{"formula": "cubic Ge1 Si7", "sg": "P-43m, #215", "xc": "r²SCAN shifted to the HSE06 gap", "long-wavelength refractive index": 3.36, "ion-clamped dielectric constant": 11.3, "optical constant n at 589 nm": 3.79, "energy at which direct absorption first reaches 1 per micrometre [eV]": 2.89, "theoretical optical absorption onset relative to Eg [eV]": 1.92, "energy at which direct absorption first reaches 10 per micrometre [eV]": 3.17}
{"formula": "monoclinic Na1 Np1 O3", "sg": "Cc, #9", "xc": "r2SCAN meta-GGA", "effective valence band density of states (300 K) [cm^-3]": 4.2e+20, "valence-band separation Ev1 − Ev2 within the VBM spin channel [eV]": 0.14, "energy spacing ΔE between the α- and β-spin valence-band tops [eV]": 1.71}
{"formula": "CrSn2F6", "sg": "C2/c", "xc": "r²SCAN+U+rVV10", "me* [m_0]": 2.80}
{"formula": "monoclinic Br6 Np1 Sn1", "sg": "C2/m, #12", "xc": "HSE06 hybrid DFT", "theoretical minimum direct band gap [eV]": 1.90}
{"formula": "monoclinic In3 Pa1 Se6 Sr2", "sg": "C2/m, #12", "xc": "r²SCAN+rVV10", "atomic volume [Å³ per atom]": 30.4}
{"formula": "triclinic C17H18N2OS", "sg": "P-1, #2", "xc": "r²SCAN+rVV10 shifted to the HSE06 gap", "energy at which direct absorption first reaches 1 per micrometre [eV]": 4.01, "theoretical optical absorption onset relative to Eg [eV]": 0.19, "energy at which direct absorption first reaches 10 per micrometre [eV]": 4.29, "optical absorption coefficient for vertical transitions at a wavelength of 589 nm [per μm]": 0.00, "ideal solar conversion efficiency of a 0.5 micron thick PV cell without phonon-assisted absorption [%]": 0.0}
{"formula": "rhombohedral K1 Se1 Te1 Y1", "sg": "R3m, #160", "xc": "r²SCAN+rVV10", "me* [m_0]": 0.53}
{"formula": "BaLaMn2O5", "sg": "P4/mmm", "xc": "r²SCAN+U", "ε2^inter(0.5 eV)": 0.00, "ε2^inter(0.75 eV)": 0.00, "ε2^inter(1 eV)": 0.02, "ε2^inter(1.25 eV)": 0.27, "ε2^inter(1.5 eV)": 0.18, "ε2^inter(2 eV)": 0.15}